Simulation summary

Formula & Space group & Case & Theory & Remark & Result \\
\hline
ZrN & Fm-3m & Pt on N's site & PBEsol on r2SCAN geometries & not checked against measurements & solution energy (against bulk Pt and N2) 5.91 eV \\
amorphous Si$_{46}$N$_{32}$C$_{26}$H$_{28}$ (SiCN:H, [H] = 21 at.%) & - & one H2O molecule, at one cell's lowest site, centred 2.06 Å from the nearest atom of the undisturbed glass, closest contact H to N 1.80 Å & r2SCAN+rVV10 & not checked against measurements; the glass is a bond-switching model; for the intact gas, which may also react with the glass & solution energy (from the free gas, negative if bound) -0.86 eV; zero-point correction to the solution energy 0.09 eV \\